Computed values

crystal; symmetry; functional; hole effective mass mh* harmonically averaged over directions [m0]
Ba3HfSn2O9; P4/mmm; r2SCAN; 1.880